Simulation summary

Experiment gives NaNbO3 (Pbcm) a band gap of 3.48 eV. ilmenite-type NaNbO3 (space group R-3) was studied in HSE06 hybrid DFT, where its calculated band gap E_g equals 5.76 eV.
Within r2SCAN+rVV10, As4GeLiSi3 (space group Pbam, No. 55) is found to have a volume of 22.7 A^3/atom.
Within r2SCAN+U+rVV10, CuCrO4 (space group P-1) is found to have a formation enthalpy of -1.30 eV/atom.
Within r2SCAN meta-GGA, CuGaNiZn (space group F-43m, No. 216) is found to have a formation enthalpy of -0.21 eV/atom.
Hf2Hg2Mn (space group I4/mmm, No. 139) was studied in r2SCAN meta-GGA, where its average surface energy of the equilibrium crystal shape equals 1.05 J m-2, its fraction of the Wulff shape covered by the predominant {hkl} family equals 44 %, its degree of flatness of the equilibrium particle shape equals 2.04, its elongation of the Wulff shape equals 1, its Wadell sphericity of the Wulff polyhedron equals 0.86 and its E_f of a 5 nm nanoparticle equals 0.148 eV/atom.
Within r2SCAN+rVV10, Ba3KSbTe2 (space group Cc, No. 9) is found to have a total magnetic moment per atom of 0.00 Bohr magnetons per atom.
Within r2SCAN+rVV10, O7Ti2Tl2 (space group Fd-3m, No. 227) is found to have a modulus of elasticity in shear of 47 GPa and an elastic modulus (E) of 130 GPa.
Within r2SCAN meta-GGA, Ni4Pd21Zr7 (space group P63/mmc, No. 194) is found to have a modulus of elasticity in shear of 79 GPa and an elastic modulus (E) of 207 GPa.
GaIrRuZr (space group Pmmm, No. 47) was studied in HSEsol, where its volume equals 15.0 A^3/atom.
Ni2GaAl (space group Fm-3m) was studied in r2SCAN meta-GGA, where its volume equals 11.8 A^3/atom.
Within r2SCAN meta-GGA, Cu2La4O8Se2W (space group Ccce, No. 68) is found to have a formation enthalpy of -2.77 eV/atom.
Within r2SCAN meta-GGA, Cd7Hg8O16Pt(010) surface (space group P21/c, No. 14) is found to have a surface energy γ of 0.54 J m-2.
Within r2SCAN+rVV10, ClLaS(11-1) surface (space group P21/c, No. 14) (remark: perhaps lowered by a distortion) is found to have a surface energy γ of 0.51 J m-2.
N2TeTh2 (space group P-3m1, No. 164) was studied in r2SCAN meta-GGA, where its formation enthalpy equals -2.00 eV/atom.
SbTe2(01-11) surface (space group P-3m1, No. 164) was studied in r2SCAN+D4, where its electron work function equals 4.76 eV.
SrBiTiO3F3 (space group Pc) was studied in r2SCAN+rVV10, where its bulk modulus B equals 73 GPa.